| crystal | symmetry | system | theory | result |
|---|---|---|---|---|
| LaSeBr | P4/nmm | - | HSE06+D3 | calculated smallest direct gap 1.579 eV |
| AlB3N4 | P-4m2 | ε_[110] = +3%, uniaxial | vdW-DF3-opt1 | average volume per atom 7.1 Å³/atom |